Calculations on a sheet of Sb2Te3 with GGA-PBE yield an electron affinity of 4.4 eV.